{"formula": "orthorhombic Cs₂CdTiSe₄", "sg": "Imm2, No. 44", "xc": "DFT-r2SCAN", "magnetization M [μB per atom]": 0.00}
{"formula": "rhombohedral BaHSI", "sg": "R3m, No. 160", "xc": "GLLB-SC", "computed minimum direct gap minus fundamental gap from GLLB-SC [eV]": 0.00}
{"formula": "orthorhombic RbTaB₂O₆", "sg": "Pmn2₁, No. 31", "xc": "r2SCAN, of the electrons alone, at long wavelengths", "optical index n": 1.757, "optical birefringence": 0.022}
{"formula": "hexagonal ScCuGe", "sg": "P6̄2m, No. 189", "xc": "DFT-r2SCAN", "mass per unit volume [g cm⁻³]": 6.23, "E_hull (compound itself excluded from the hull) [meV per atom]": -62, "E_coh per atom [eV/atom]": 4.64, "DOS at the Fermi level [per eV per atom]": 0.15}